Calculated properties

* glassy InGaZnO4, In atom (bonded to 6 O at 2.10 to 2.39 Å), non-defective cell, melt-quench realization 2: HSE06 on r2SCAN geometries (remark: such values missed their lab check, which had only other elements; a learned potential made the glass) quadrupole coupling C_Q of ¹¹⁵In -165 MHz